Computed values

compound  symmetry  functional  width of hyperbolic range [eV]  mean interband ε2 from 800 to 2500 nm
LaPd2Bi  Pmmn, #59  r2SCAN  0.00  29
Mg2Al3Ge  R-3m, #166  r2SCAN  0.00  71
V4GeC2  Cmcm, #63  r2SCAN  0.00  44
Mg3Ag7Zn2  I4/mmm  r2SCAN  0.00  14
Co3Ru  I4/mmm  r2SCAN  0.00  43
Pt4Sn5  P63/mmc  r2SCAN  0.00  32
VNi9Sn2  P4/mmm, #123  r2SCAN  0.00  66
Sr2ScPt4Si3  P-4m2, #115  r2SCAN  0.00  35